First-principles data

a-InGaZnO4 cooled at a rate of 3 × 10¹² K/s, O atom (bonded to 1 In and 3 Zn; 3.58 Å from the defect) at an O vacancy holding two H (charge +2; as one H on metal and a hydroxyl; the missing O was bonded to 1 In, 1 Ga and 2 Zn; nearest metals Ga at 1.9 Å, Zn at 2.1 Å, Zn at 2.5 Å, In at 2.6 Å and Ga at 3.5 Å); LAK on r2SCAN geometries (remark: such values missed their lab check; a learned potential made the glass; includes a lasting rearrangement of the glass); C_Q(¹⁷O) -1.02 MHz